Simulation summary

- amorphous SiO2 with 4.1 OH/nm², band of the twist of CH2 bonded to C and O (one mode per cell) at the reacting site after the step O-H* + SiMe3(OEt) → O-SiMe2(OEt)* + CH4, 1.5 nm² cell: r²SCAN+rVV10 (remark: such values missed their lab check in r2SCAN+rVV10; one small patch, and a learned potential made the glass; the product may have lower forms) harmonic frequency 1309 cm⁻¹